Calculated properties

the InLuF6(01-15) surface (R-3) was studied in r2SCAN meta-GGA, where its γ_surf equals 0.78 J m⁻².